Computed values

## Tl3Ge2Br7 [I4/mmm]
r2SCAN+rVV10 shifted to the HSE06 gap results
long-wavelength index of refraction: 2.62
high-frequency relative permittivity: 6.88
refractive index at a wavelength of 589 nm: 2.83
optical birefringence (λ → ∞): 0.205
Δn at 589 nm: 0.063
direct-transition absorption onset at α = 1 × 10⁴ cm⁻¹: 1.30 eV

## C30H28N4 [P-1]
r2SCAN+rVV10 shifted to the HSE06 gap results
long-wavelength index of refraction: 1.83
high-frequency relative permittivity: 3.34
refractive index at a wavelength of 589 nm: 1.89
optical birefringence (λ → ∞): 0.476
Δn at 589 nm: 0.575
Abbe value: 15

## Cs2TlI5 (cesium thallium iodide) [I4mm]
r2SCAN+rVV10 shifted to the HSE06 gap results
long-wavelength index of refraction: 2.19
high-frequency relative permittivity: 4.81
refractive index at a wavelength of 589 nm: 2.57
optical birefringence (λ → ∞): 0.246
Δn at 589 nm: 0.032
direct-transition absorption onset at α = 1 × 10⁴ cm⁻¹: 1.42 eV

## Fr2LiAmBr6 (francium lithium americium bromide) [Fm-3m]
r2SCAN+rVV10 shifted to the HSE06 gap results
long-wavelength index of refraction: 1.80
high-frequency relative permittivity: 3.22
refractive index at a wavelength of 589 nm: 1.85
direct-transition absorption onset at α = 1 × 10⁴ cm⁻¹: 2.51 eV
computed excess of the optical onset over the energy gap: 0.10 eV
direct-transition absorption onset at α = 10 × 10⁴ cm⁻¹: 6.09 eV

## Gd4Mo4O11 [Pbam]
r2SCAN+U shifted to the HSE06 gap results
long-wavelength index of refraction: 2.68
high-frequency relative permittivity: 7.20
refractive index at a wavelength of 589 nm: 2.82
optical birefringence (λ → ∞): 0.060
Δn at 589 nm: 0.299
direct-transition absorption onset at α = 1 × 10⁴ cm⁻¹: 1.19 eV

## Rb3Tm2BiS6 (rubidium thulium bismuth sulfide) [C2/m]
r2SCAN+rVV10 shifted to the HSE06 gap results
long-wavelength index of refraction: 2.31
high-frequency relative permittivity: 5.35
refractive index at a wavelength of 589 nm: 2.44
optical birefringence (λ → ∞): 0.135
Δn at 589 nm: 0.170
Abbe value: 14

## ScPaSe4 (scandium protactinium selenide) [C2/m]
r2SCAN+rVV10 shifted to the HSE06 gap results
long-wavelength index of refraction: 2.68
high-frequency relative permittivity: 7.20
refractive index at a wavelength of 589 nm: 3.03
optical birefringence (λ → ∞): 0.406
Δn at 589 nm: 0.628
direct-transition absorption onset at α = 1 × 10⁴ cm⁻¹: 2.28 eV

## Na2ZrGeSe4 [P2/m]
r2SCAN shifted to the HSE06 gap results
long-wavelength index of refraction: 3.09
high-frequency relative permittivity: 9.54
refractive index at a wavelength of 589 nm: 4.38
optical birefringence (λ → ∞): 0.810
Δn at 589 nm: 2.935
direct-transition absorption onset at α = 1 × 10⁴ cm⁻¹: 1.57 eV

## Ba7CoV6O21Cl4 [Cmcm]
r2SCAN+U shifted to the HSE06 gap results
long-wavelength index of refraction: 1.96
high-frequency relative permittivity: 3.86
refractive index at a wavelength of 589 nm: 2.01
optical birefringence (λ → ∞): 0.100
Δn at 589 nm: 0.110
Abbe value: 27

## BaAtF [P4/nmm]
r2SCAN shifted to the HSE06 gap + SOC results
long-wavelength index of refraction: 2.03
high-frequency relative permittivity: 4.11
refractive index at a wavelength of 589 nm: 2.10
optical birefringence (λ → ∞): 0.026
Δn at 589 nm: 0.029
Abbe value: 19

## K2Na2TeS [P4mm]
r2SCAN+rVV10 shifted to the HSE06 gap results
long-wavelength index of refraction: 1.96
high-frequency relative permittivity: 3.83
refractive index at a wavelength of 589 nm: 2.06
optical birefringence (λ → ∞): 0.035
Δn at 589 nm: 0.041
Abbe value: 12

## SrHgPaBr6 [P-31c]
r2SCAN+rVV10 shifted to the HSE06 gap results
long-wavelength index of refraction: 1.79
high-frequency relative permittivity: 3.22
refractive index at a wavelength of 589 nm: 1.84
optical birefringence (λ → ∞): 0.007
Δn at 589 nm: 0.007
direct-transition absorption onset at α = 1 × 10⁴ cm⁻¹: 3.38 eV